DFT results

Formula; Symmetry; Case; Functional; Remark; Result
Hg2Be3S5; R3m; -; HSEsol; -; average electron effective mass 0.24 m_0
SrCaNi2Zn; Imm2; -; PBEsol; -; compression modulus 57 GPa
L12 CrNi3; Pm-3m; -; r2SCAN; -; "N(E) within ~0.2 eV of E_F 1.085 states/eV per atom; mean Fermi speed 2.022 10⁵ m/s; spin polarisation near the Fermi level 72.72 %; largest single-site spin moment (m_max) 2.665 μB"
cubic VFe2Si; Fm-3m; at 7.5 GPa; PET-OMat-S (machine-learned potential); -; frequency of the lowest Γ-point optical mode (negative values denote imaginary frequencies) 248.4 1/cm
rhombohedral Rb4BeP2; R-3m; -; PBEsol; -; computed direct gap E_g,dir 1.136 eV
CdSiCl6; R-3; -; r2SCAN; -; hole eff. mass (directional harmonic avg.) 1.840 m_0
IrAlS; Pmn21; -; PBEsol; -; frequency of the lowest Γ-point optical mode (negative values denote imaginary frequencies) 93.22 1/cm
MgZnCuInS4; I-4; -; WC; doubtful: it includes the strain energy of another functional's geometry; ΔH_mix relative to Mg2CuInS4 (I-42m) and Zn2CuInS4 (I-42m) 0.792 meV atom⁻¹